DFT results

- PdPtSn2Ti2 in Pm, monoclinic: r2SCAN meta-GGA r2SCAN gap without the coupling 0.71 eV
- MnNpPb2S5 in Cmc2_1, orthorhombic: r2SCAN meta-GGA electrons per atom (filled shells, Np 5f) 3.9, band centre from the valence band top (filled shells, Np 5f) -0.77 eV, electrons per atom (filled shells, S 3p) 4.7, band centre from the valence band top (filled shells, S 3p) -2.27 eV
- Br5ClFr2Nb in I4mm, tetragonal: r²SCAN+rVV10 electron mass (in the ab plane) 3.0 m_e, electron mass (along c) 1.7 m_e
- Ca3O4Zn in Pmn2_1, orthorhombic: r2SCAN meta-GGA hole mass (along c) 0.78 m_e, hole mass (along a) 19 m_e